Compound  Symmetry  Method  Result
hydroxylherderite (CaBePO5H)  -  r²SCAN  net magnetic moment μ 0.00 μB per atom
potassium molybdenum sulfide KMo6S12  P-1  r²SCAN  average volume per atom 23.6 Å3/atom